formula  space group  case  functional  remark  relative energy (rocksalt phase = 0) [meV per atom]
CaO  P63/mmc  -  WC  doubtful: it includes the strain energy of another functional's geometry  93.51
NiAs-type BaO  P63/mmc  started as P63/mmc  WC  doubtful: it includes the strain energy of another functional's geometry  3.62
SrO  P6_3/mmc, No. 194  wurtzite starting geometry  r2SCAN+D3(BJ)  doubtful: it includes the strain energy of another functional's geometry  108.7